- half-Heusler NiTiSb(110): r2SCAN+rVV10 surface formation energy 1.35 J/m2
- TiN4O12(011) [P2_1/c]: r2SCAN+rVV10 surface formation energy 0.11 J/m2
- Sn2MnSr2O8(42-1) [C2/m]: r2SCAN+rVV10 surface formation energy 1.16 J/m2
- Sc3BiTe2(01-15) [R-3m]: r2SCAN+rVV10 surface formation energy 0.84 J/m2